Calculated properties

Sc3VN4 (Cmmm) / r2SCAN / N(E) within ~0.2 eV of E_F 0.258 states/eV per atom / spin polarization P close to the Fermi level 63.19 %
Co2HfSi2 (I4/mmm), +1.5% biaxial strain in the (100) plane / BLYP / N(E) within ~0.2 eV of E_F 0.571 states/eV per atom / total energy per atom referenced to zero strain 5.569 meV per atom / mean in-plane stress σ_∥ (positive = tensile) 4.266 GPa
orthorhombic ZrV5Ga2N2 (zirconium vanadium gallium nitride) (Amm2, #38) / PBEsol / N(E) within ~0.2 eV of E_F 0.805 states/eV per atom
hexagonal Sc3CuGa5 intermetallic (P-62m, #189) / LDA / N(E) within ~0.2 eV of E_F 0.433 states/eV per atom
monoclinic NbWRuC3 (niobium tungsten ruthenium carbide) (Cm, #8) / BEEF-vdW / N(E) within ~0.2 eV of E_F 0.312 states/eV per atom
HfInTe2 (R-3m) / PBEsol / N(E) within ~0.2 eV of E_F 0.543 states/eV per atom / mean Fermi speed 6.110 10⁵ m/s / elastic constant C11 48.34 GPa / elastic constant C12 8.74 GPa / elastic constant C13 15.16 GPa / elastic constant C33 74.86 GPa
Mg6InSn (P4/mmm) / TPSS / N(E) within ~0.2 eV of E_F 0.438 states/eV per atom
cubic Ba2SnNbO6 (barium tin niobium oxide) (Fm-3m, #225) / vdW-DF-cx / N(E) within ~0.2 eV of E_F 0.180 states/eV per atom
monoclinic Zr2HfS2Se2Te2 (Cm, #8), +1.2% biaxial strain parallel to (001) / rSCAN / N(E) within ~0.2 eV of E_F 0.082 states/eV per atom
orthorhombic YErC4 (yttrium erbium carbide) (Cmmm, #65), with the lattice vectors of LaYC4 / HSE06 / N(E) within ~0.2 eV of E_F 0.253 states/eV per atom / spin polarization P close to the Fermi level -4.18 % / highest spin magnetic moment among all atomic sites 2.992 μB
trigonal LuAlSi2 (lutetium aluminum silicide) (P-3m1, #164) / HISS (remark: doubtful) / N(E) within ~0.2 eV of E_F 0.236 states/eV per atom
hexagonal molybdenum phosphide (MoP) (P-6m2, #187), +1% biaxial strain parallel to (11-20) / PBEsol / N(E) within ~0.2 eV of E_F 0.389 states/eV per atom / mean Fermi speed 6.243 10⁵ m/s / directionally averaged bare plasma frequency 5.513 eV / direction-averaged resistivity scaling figure of merit (ρ_0λ) 11.07 10⁻¹⁶ Ω m² / total energy per atom referenced to zero strain 4.190 meV per atom / mean in-plane stress σ_∥ (positive = tensile) 4.751 GPa
cubic Sc3SnO (scandium tin oxide) (Pm-3m, #221) / LDA / N(E) within ~0.2 eV of E_F 0.909 states/eV per atom / shear modulus (VRH average) 46.52 GPa / isotropic Young's modulus in the Voigt–Reuss–Hill (VRH) scheme 123.5 GPa / elastic constant C11 169.0 GPa / elastic constant C12 94.58 GPa / elastic constant C44 54.02 GPa
Hf2MoFe (Fm-3m) / HSE06 / N(E) within ~0.2 eV of E_F 1.044 states/eV per atom / shear modulus (VRH average) 64.34 GPa / isotropic Young's modulus in the Voigt–Reuss–Hill (VRH) scheme 170.8 GPa / elastic constant C11 313.4 GPa / elastic constant C12 90.49 GPa / elastic constant C44 43.78 GPa
tetragonal Ca2PdN2 (calcium palladium nitride) (I4/mmm, #139) / HSE06 / N(E) within ~0.2 eV of E_F 0.709 states/eV per atom
cubic VCr2 intermetallic (Fd-3m, #227) / LDA / N(E) within ~0.2 eV of E_F 1.337 states/eV per atom